Compound	Symmetry	Case	Method	Remark	Result
HCHO/a-SiO2 with 4.1 surface OH groups per nm²	-	coverage 0.69 per nm², intact	RPBE-D3//r2SCAN+rVV10	the same calculation in r2SCAN+rVV10 missed its lab check; one small patch, and a learned potential made the glass; the surface is metastable, as it has a lower form; at best metastable, as a reacted form is lower in r2SCAN+rVV10	E_ads (negative for stable adsorption) -0.67 eV
am-InGaZnO4	-	O atom (bonded to 2 In, 1 Ga and 1 Zn; 3.57 Å from the defect) at an O vacancy (charge 0; the missing O was bonded to 3 In and 1 Ga; nearest metals In at 1.8 Å, In at 2.0 Å, In at 2.2 Å, Ga at 2.4 Å and Ga at 3.3 Å)	DFT (r2SCAN)	such values missed their lab check; a learned potential made the glass	C_Q(¹⁷O) -3.11 MHz; electric-field-gradient (EFG) asymmetry η 0.29
cubic Ni3Si	#221	H at an interstitial site (H_i), most stable site, H next to 6 Ni, H taken from H2 gas	RPBE on rescaled r2SCAN geometries	not checked against measurements	E_sol (no ZPE) 0.04 eV; energy of solution corrected for zero-point vibrations using r2SCAN frequencies 0.09 eV
rhombohedral BaTiO3	-	B-for-O substitution (B_O)	DFT (r2SCAN)	the spin is unsure	number of unpaired spins in charge state +5 0.0; number of unpaired spins in charge state -2 1; number of unpaired spins in charge state -3 0.0; μ_B in the PAW sphere at defect charge state q = -2 0.26 μ_B
4H-SiC	P63mc	Nb on C's site, 4H polytype, quasi-cubic (k) C site, charge +2, 1 unpaired electron, Nb relaxed off the site	DFT (r2SCAN)	-	Nb off-centering distance d_off 0.96 angstrom
aqueous reaction Si(OH)3(CH=CH2) + HF → CH2(=CH2) + SiF(OH)3	-	undissociated molecules at 1 mol/L in pure water, no explicit solvent	DLPNO-CCSD(T)/CBS//B3LYP-D4 plus ωB97M-V/SMD solvation	checked against only a few measurements; the continuum hydrates HF too weakly	ΔG of reaction (25 °C) -138.5 kJ/mol
the gas-phase dissociative electron attachment e⁻ + Co(CO)2(NO)(N2) → Co(CO)(NO)(N2)⁻ + CO	-	-	r2SCAN-D4//ωB97X-D3(BJ)	not checked against measurements; the double hybrid and the other functionals disagree	thermodynamic threshold energy at 0 K -0.13 eV
gas-phase reaction Al(N(CH3)2)(C2H5)2 → Al(N(CH3)2)(C2H5)(CH2) + CH3	-	-	CCSD(T)//PBE0-D3(BJ)	not checked against measurements	molar reaction enthalpy at 298 K 336.6 kJ/mol
wurtzite AlN with In on 8.33% of the cation sites, with the dopants filling adjacent basal planes in turn	-	stress-free, Al44In4N48 cell	DFT (PBEsol)	the same calculation in r2SCAN+rVV10 missed its lab check	ε∞,⊥ 4.76; ε∞,∥ 5.01
Ge(100)-(2×1), with one Cl on each dimer atom	-	etch step (*Ge)2GeCl2 + H(g) → (*Ge)GeHCl2 + *Ge• (H• breaking the Ge-Ge back bond; once the site has reacted with 1 Cl2), 1.28 nm² cell	RPBE//r2SCAN+rVV10	not checked against measurements; includes the strain of a crowded layer; its electronic state is in doubt	reaction energy from the separated reactants to the product -1.83 eV; product energy relative to the isolated reactants, at the most favourable site found -1.99 eV
Cu	Fm-3m	Si-F pair (Si on Cu's site and F on Cu's site), 108-site supercell, 1.80 Å apart, on lattice sites 2.53 Å apart, sharing 4 host neighbours	DFT (r2SCAN)	-	relaxation volume change ΔV_rel on pairing 2.4 Å³; largest displacement among the host lattice atoms 0.13 angstrom; Bader charge on Si 0.64 e; d_min(Si-Cu) 2.44 angstrom; distance of the silicon atom from its nominal lattice position 0.13 angstrom; Bader charge on F -0.89 e
amorphous In-Ga-Zn oxide (In:Ga:Zn = 1:3:6)	-	O atom (bonded to 1 In and 3 Zn; 3.21 Å from the defect) at interstitial H (charge -1; as a hydroxyl; nearest metals Ga at 2.3 Å, Zn at 2.4 Å, Zn at 2.7 Å, Zn at 2.8 Å and In at 3.0 Å)	LAK on r2SCAN geometries	such values missed their lab check; a learned potential made the glass; metals trap two of the electrons, and in HSE06 such forms are almost never as stable as charge +1	C_Q(¹⁷O) -2.28 MHz